According to r²SCAN, AgHg2BSe4 [I-4] (-1.6% biaxial strain in the (001) plane) (remark: without LO-TO splitting) has a highest-frequency Γ mode without LO–TO splitting of 541 cm-1.
According to GGA-PBEsol, Rb3AlGa2O6 [C2/m] (remark: without LO-TO splitting) has a highest-frequency Γ mode without LO–TO splitting of 547 cm-1.
At the HISS level, hcp Al (remark: without LO-TO splitting) shows a highest-frequency Γ mode without LO–TO splitting of 317 cm-1.
According to GFN1-xTB (tight binding), PtTiS2Se2 [#164] (under an applied pressure of 3 GPa) (remark: doubtful: it relaxed to a cell whose proportions differ from the given one's by over 8%; without LO-TO splitting) has a highest-frequency Γ mode without LO–TO splitting of 314 cm-1.